First-principles data

compound & symmetry & method & plasma energy of the free electrons [eV] \\
\hline
Y2Co3 & Cmce & r²SCAN+rVV10, from the optical spectrum & 1.80 \\
CaCuSn & Imm2 & r²SCAN, from the optical spectrum & 3.16 \\
Ba3Al3Si2 & P63/mmc & r²SCAN, from the optical spectrum & 2.33 \\
ScRuSn & I4/mmm & r²SCAN, from the optical spectrum & 3.18 \\